DFT results

Task: estimate the PET-OMAD-S (machine-learned potential) result for Pt₅Rh₃ (I-4m2).
Answer: lowest optical phonon at the zone centre (negative if imaginary) 91.24 cm⁻¹